Simulation summary

Formula	Symmetry	Case	Method	Calculated largest energy gap near the Fermi level [eV]	Calculated energy of the lowest unoccupied state relative to the highest occupied state [eV]	experimental value
baddeleyite-type O2Ti	-	-	DD-PBE0	3.559	3.559	O2Ti (anatase, I41/amd): band gap 3.2 eV (bulk)
monoclinic Ga2Mg3O8Sn	#8	neutral native Sn interstitial (Sn_i), 28-atom supercell	hybrid DFT (HSE06)	1.581	1.581	-
rhombohedral F2HLi	#166	neutral H vacancy defect (Vac_H), 32-atom supercell	mBEEF	6.996	2.301	-
monoclinic AsMg2P3Si2	#5	-	hybrid DFT (HSE06)	1.957	1.957	-